orthorhombic AgNa$_2$Cl$_3$ in Immm, -2% (001) biaxial strain
functional: PBE0
lowest q = 0 optical phonon frequency ν$_{opt}$ (minus sign if imaginary): 54.40 cm-1

Cd2Al2O5 in Ima2
functional: r2SCAN+D3(BJ)
lowest q = 0 optical phonon frequency ν$_{opt}$ (minus sign if imaginary): -83.04 cm-1
mean high-frequency relative permittivity: 3.850
n$_{avg}$ (long-wavelength limit, mean over directions): 1.962

In2Ga3AsSb4 in Imm2
functional: HSE06
calculated direct gap E$_g$,dir: 0.281 eV

tetragonal Bi$_4$Au$_3$CuAg$_4$ in I$\bar{4}$2m, using the Ag$_4$CuAu$_3$Sb$_4$ cell parameters
functional: HSE06
calculated E$_g$: 0.00 eV

NaLaScNbO6 in R3
functional: r2SCAN
volume per atom: 13.5 A^3/atom

YSc2AlN4 in Pmmm
functional: PBEsol
Hill-averaged shear modulus G$_H$: 138.9 GPa
modulus of elasticity (Hill average): 339.6 GPa
polycrystalline Poisson's ratio ν (Hill average): 0.223
longitudinal sound speed in the polycrystalline material: 9.004 km s⁻¹
speed of sound (shear waves, polycrystal): 5.378 km s⁻¹

orthorhombic Cu$_2$Rh$_4$WMo in Cmmm
functional: PET-MAD-S 1.6 (machine-learned potential)
Hill-averaged shear modulus G$_H$: 87.06 GPa
modulus of elasticity (Hill average): 232.5 GPa
highest zone-center phonon frequency of the computed cell: 247.0 cm-1
ΔH$_{mix}$ relative to WRh$_2$Cu (I4/mmm) and MoRh$_2$Cu (I4/mmm): -0.220 meV per atom
polycrystalline Poisson's ratio ν (Hill average): 0.335
longitudinal sound speed in the polycrystalline material: 5.319 km s⁻¹

SbSO in I4/mmm
functional: HSE06
remark: without LO-TO splitting
highest Γ-point phonon frequency: 540 cm-1

orthorhombic cobalt monosilicide in Immm, [010]–[001] shear strain: +3.38%
functional: HISS
DOS within ~0.2 eV of E$_F$: 0.154 states/eV per atom
Fermi-surface average of v$_F$: 6.096 10⁵ m/s
E(ε) − E(0): 6.156 meV per atom
shear component of the stress tensor: 5.346 GPa

hexagonal ZnLaGe in P6/mmm
functional: mBEEF
DOS within ~0.2 eV of E$_F$: 0.707 states/eV per atom

MgZn2In2O6 in R3m, -2% biaxial strain in the (11-20) plane
functional: MACE-MPA-0 (machine-learned potential)
E(ε) − E(0): 5.327 meV per atom
average in-plane stress (σ$_{xx}$ + σ$_{yy}$)/2 (tensile > 0): -3.166 GPa

hexagonal Ga$_2$Co$_3$Sr in P6/mmm, using the SrIr$_3$Ga$_2$ cell parameters
functional: AM05
DOS within ~0.2 eV of E$_F$: 1.505 states/eV per atom
degree of spin polarisation around E$_F$: -69.86 %
highest spin moment of any atom: 0.968 μB